Computed values

We ran GGA-PBEsol on KCrAs2O7 (C2) and found that its shortest O–X distance (X in the first shell) is 1.692 angstrom and its first-shell O bond distance (max.) is 1.791 angstrom.
When Li2HfO3 (C2/m) is calculated with LDA, the shortest O–X distance (X in the first shell) is 1.886 angstrom and the first-shell O bond distance (max.) is 2.146 angstrom.